First-principles data

a-HfO2 on a-In2O3, In atom (bonded to 5 O at 2.11 to 2.34 Å; 2.8 Å from the defect's centre; 3.4 Å into the amorphous In2O3 from the interface) at an O vacancy with 2 N in place of 2 O beside it (charge +5; spin moment 1 μB; 0.7 Å into the amorphous In2O3 from the interface) in a stack; PBEsol ΔSCF on HSE06 geometries (remark: atoms' shifts narrowly missed their lab check; one small model of the interface; includes a wider rearrangement of the stack; an unsure alignment; atoms move off their sites; the defect has rebonded away from its first site); initial-state (IS) core-level shift ΔE_IS of In 3d, with the mean binding energy inside the defect-free amorphous In2O3 taken as zero: 0.85 eV; In 3d final-state shift, referenced to the mean peak position in the interior of the pristine amorphous In2O3: -0.26 eV